DFT results

r²SCAN+rVV10 predicts that monoclinic C$_5$H$_8$AgBrN$_2$ (C2/c, #15) has an E_above_hull of 186 meV/atom, an E$_{coh}$ of 4.33 eV per atom and a density of 2.53 g/cc.

r²SCAN+rVV10 gives monoclinic CsTlSiTeSe$_2$ (C2/m, #12) an E_above_hull of 35 meV/atom, an E$_{coh}$ of 3.39 eV per atom, a density of 5.20 g/cc and a formation energy E$_f$ calculated with spin–orbit coupling (SOC) of -0.727 eV per atom.